Calculations on gaseous GeMe2F (name: fluorodimethylgermanium) with r2SCAN-D4//ωB97X-D3(BJ) (remark: not checked against measurements) yield a vertical ionization energy of 8.19 eV, an adiabatic ionization energy of 7.10 eV, a vertical electron affinity of 0.91 eV, an adiabatic electron affinity of 1.64 eV and an anion vertical detachment energy of 2.12 eV.